Calculated properties

- ZnSe, substitutional Nb impurity at the Zn site: r2SCAN meta-GGA (remark: the spin is unsure) local moment on the Nb atom (charge 0, in its PAW sphere) 1.90 μB